Computed values

formula; system; theory; remark; result
amorphous phase of In-Ga-Zn-O with 3:1:2 cation stoichiometry; "O atom (bonded to 3 In and 1 Zn; 3.80 Å from the defect) at interstitial H (charge -1; as a hydroxyl; nearest metals Ga at 2.4 Å, Ga at 2.5 Å, In at 2.6 Å, In at 2.7 Å and Zn at 3.2 Å)"; DFT (r2SCAN); "such values missed their lab check; a learned potential made the glass; it may ionize in a larger cell; metals trap two of the electrons, and in HSE06 such forms are almost never as stable as charge +1"; "¹⁷O QCC (C_Q) -2.12 MHz; EFG asymmetry parameter η 0.65"
amorphous phase of In-Ga-Zn-O with 1:2:1 cation stoichiometry; O atom (bonded to 1 Ga and 3 Zn at 1.90 to 2.06 Å), pristine, quenched model 7; DFT (r2SCAN); "such values missed their lab check; a learned potential made the glass"; "¹⁷O QCC (C_Q) 2.28 MHz; EFG asymmetry parameter η 0.70"
amorphous indium gallium oxide with an atomic In:Ga ratio of 1:1; O atom (bonded to 2 In and 2 Ga at 1.92 to 2.48 Å), pristine, quenched model 7; DFT (r2SCAN); "such values missed their lab check; a learned potential made the glass"; "¹⁷O QCC (C_Q) 3.39 MHz; EFG asymmetry parameter η 0.59"
amorphous phase of In-Ga-Zn-O with 3:2:1 cation stoichiometry; "O atom (of a hydroxyl; neighbours In at 2.14 Å (which has 5 O), In at 2.20 Å (6 O); H at 1.001 Å; 1.0 Å from the defect) at interstitial H (charge -1; as a hydroxyl; nearest metals Ga at 2.3 Å, In at 2.3 Å, In at 2.6 Å, In at 2.9 Å and Ga at 2.9 Å)"; LAK on r2SCAN geometries; "such values missed their lab check; a learned potential made the glass; it may ionize in a larger cell; metals trap two of the electrons, and in HSE06 such forms are almost never as stable as charge +1"; "¹⁷O QCC (C_Q) 5.06 MHz; EFG asymmetry parameter η 0.42"
amorphous indium gallium oxide with an atomic In:Ga ratio of 1:2; O atom (bonded to 2 In and 1 Ga at 1.89 to 2.02 Å), pristine, quenched model 5; DFT (r2SCAN); "such values missed their lab check; a learned potential made the glass"; "¹⁷O QCC (C_Q) 6.04 MHz; EFG asymmetry parameter η 0.15"
amorphous phase of In-Ga-Zn-O with 4:2:3 cation stoichiometry; "O atom (bonded to 2 In and 2 Zn; 3.21 Å from the defect) at an O vacancy holding one H (charge -1; as H on metal; the missing O was bonded to 1 In, 1 Ga and 1 Zn; nearest metals Ga at 1.8 Å, Zn at 2.5 Å, In at 2.6 Å, Zn at 3.0 Å and In at 3.5 Å)"; LAK on r2SCAN geometries; "such values missed their lab check; a learned potential made the glass; it may ionize in a larger cell; metals trap two of the electrons, and in HSE06 such forms are almost never as stable as charge +1"; ¹⁷O QCC (C_Q) -2.35 MHz
amorphous Ga-Zn oxide (Ga:Zn = 1:2); "O atom (bonded to 4 Zn; 3.81 Å from the defect) at an O vacancy holding two H (charge +2; as one H on metal and a hydroxyl; the missing O was bonded to 4 Zn; nearest metals Zn at 1.8 Å, Zn at 1.9 Å, Zn at 2.1 Å, Zn at 2.4 Å and Zn at 3.4 Å)"; LAK on r2SCAN geometries; "such values missed their lab check; a learned potential made the glass"; ¹⁷O QCC (C_Q) -1.25 MHz
amorphous indium gallium oxide with an atomic In:Ga ratio of 1:5; "O atom (bonded to 2 Ga; 3.19 Å from the defect) at interstitial H (charge -1; as a hydroxyl; nearest metals Ga at 2.3 Å, Ga at 2.5 Å, Ga at 2.6 Å, Ga at 2.7 Å and Ga at 2.7 Å)"; DFT (r2SCAN); "such values missed their lab check; a learned potential made the glass; metals trap two of the electrons, and in HSE06 such forms are almost never as stable as charge +1; includes a lasting rearrangement of the glass"; "¹⁷O QCC (C_Q) 5.79 MHz; EFG asymmetry parameter η 0.79"